Simulation summary

Within PET-MAD-S 1.6 (machine-learned potential), PdLi$_{5}$ (P-62m) is found to have a softest optical mode frequency at q = 0 (negative if unstable) of 132.0 1/cm.
Au$_{3}$Pt (C2/m) ((001) plane strained biaxially by +2.4%, remaining dimensions unchanged) was studied in r2SCAN+SOC, where its calculated band gap equals 0.00 eV.
PtRhY (Imma) was studied in r²SCAN, where its calculated density equals 11.84 g/cm³, its average distance from each atom to its closest neighbor equals 2.827 Å, its unit-cell edge length a equals 5.341 Å, its cell parameter along the b axis equals 5.360 Å, its length of lattice vector c equals 7.581 Å and its average nearest-neighbor distance at the 16-coordinate Y site equals 3.174 Å.
Within SCAN+rVV10, Zn$_{2}$Al$_{4}$Ca$_{3}$ (P-62m) (in the Ca$_{3}$Al$_{4}$Sn$_{2}$ lattice) (remark: doubtful) is found to have an average DOS within approximately ±0.2 eV of the Fermi level of 0.470 states/eV per atom.